First-principles data

We ran r²SCAN+rVV10 on LaYO2Te (I4mm) and found that its calculated band gap is 2.0 eV.